Within WC, tetragonal Ta₂ZrC₃ (P4/nmm, No. 129) is found to have a formation energy of -0.82 eV per atom.

monoclinic ordered Sn₀.₅Si₀.₁₂₅Ge₀.₃₇₅ (Cm, No. 8) was studied in PET-OMAD-S (machine-learned potential), where its formation energy equals 0.06 eV per atom.

cubic HfAu₂Al (Fm-3m, No. 225) was studied in DFT-LDA, where its formation energy equals -0.58 eV per atom.

tetragonal NbRu₂Pt (P4/mmm, No. 123) was studied in r²SCAN, where its formation energy equals -0.44 eV per atom.

Within r2SCAN+rVV10, triclinic Ca₂Ta₂O₇ (calcium pyrotantalate) (P-1, No. 2) is found to have a formation energy of -3.26 eV per atom.

Ta3Ga (P4/mmm) was studied in GAM, where its formation energy equals -0.23 eV per atom.

Within r²SCAN, orthorhombic Zr₃MoSi₂Ge₂ (Pmm2, No. 25) is found to have a formation energy of -0.41 eV per atom.

Within optB86b-vdW, orthorhombic WIrRh₂ (Cmcm, No. 63) is found to have a formation energy of -0.32 eV per atom.

Sc3Ni2Zn (P4/mmm) was studied in GGA-PBEsol, where its formation energy equals -0.46 eV per atom.

hexagonal NbTaRuC (P-6m2, No. 187) was studied in r2SCAN+SOC, where its formation energy equals -0.46 eV per atom.

MgSO4 (Cmcm) was studied in r²SCAN, where its formation energy equals -2.10 eV per atom. Measurements on it find a formation enthalpy of -1284.9 kJ/mol, or -2.2195 eV/atom (298 K).

Within GGA-PBEsol, hexagonal Hf₄GaC₂Se (P-6m2, No. 187) is found to have a formation energy of -1.03 eV per atom.

Within optPBE-vdW, cubic MgAgIn (F-43m, No. 216) is found to have a formation energy of -0.10 eV per atom.

Within r2SCAN+D3(BJ), trigonal AsSeCl (P3m1, No. 156) is found to have a formation energy of -0.43 eV per atom.

Ca2LaNbO6 (C2/m) was studied in r2SCAN+D3(BJ)-ATM, where its formation energy equals -3.29 eV per atom.

Within r²SCAN, trigonal Ga₆N₂P₃As (P3m1, No. 156) is found to have a formation energy of -0.30 eV per atom.

monoclinic CdZrGeO₅ (C2/c, No. 15) was studied in DFT-LDA (remark: doubtful: it includes the strain energy of another functional's geometry), where its formation energy equals -2.43 eV per atom.

Hg7S5Se2 (R3m) was studied in GGA-PBEsol, where its formation energy equals -0.20 eV per atom.

hexagonal Ta₃ZrN₄ (P-6m2, No. 187) was studied in r2SCAN-L, where its formation energy equals -1.32 eV per atom.

tetragonal LaAgAl₆ (P4/mmm, No. 123) was studied in GGA-PBEsol, where its formation energy equals -0.24 eV per atom.

orthorhombic RbCuO₂ (Cmcm, No. 63) was studied in HSE, where its formation energy equals -0.94 eV per atom.

FeB-type hafnium monosilicide (Pnma, No. 62) was studied in PET-MAD-S 1.6 (machine-learned potential), where its formation energy equals -0.86 eV per atom. In experiments on HfSi (Pnma), the formation enthalpy is -142 kJ/mol (298 K).

Within MACE-MPA-0 (machine-learned potential), monoclinic ordered Zn₀.₅Cd₀.₅Al₂O₄ (C2/m, No. 12) is found to have a formation energy of -2.51 eV per atom.

CaZnHf2O6 (Imm2) was studied in MS0, where its formation energy equals -3.12 eV per atom.

Within rev-vdW-DF2, Sc2ZrN3 (Immm) is found to have a formation energy of -2.13 eV per atom.

Within rVV10, monoclinic NbV₃O₁₀ (Pm, No. 6) is found to have a formation energy of -2.53 eV per atom.

TaNi2In (Fm-3m) was studied in RPA@r2SCAN, where its formation energy equals -0.18 eV per atom.

Within DFT-LDA, HfZrN2O (I4mm) (remark: doubtful: it includes the strain energy of another functional's geometry) is found to have a formation energy of -2.45 eV per atom.

cubic Ba₂SrSeO₆ (Fm-3m, No. 225) was studied in r2SCAN+D4, where its formation energy equals -2.37 eV per atom.

rhombohedral SrPtPdZn (R3m, No. 160) was studied in GGA-PBEsol, where its formation energy equals -0.59 eV per atom.

Within MACE-MPA-0 (machine-learned potential), rhombohedral Cs₃NbSe₃Te (R3m, No. 160) is found to have a formation energy of -1.07 eV per atom.

Within GGA-PBEsol, trigonal SrSn₂S₃ (P-3m1, No. 164) is found to have a formation energy of -0.99 eV per atom.